compound & symmetry & method & surface energy [J/m2] \\
\hline
(210)-oriented orthorhombic platinum monosilicide surface & Pnma, No. 62 & DFT-r2SCAN & 1.32 \\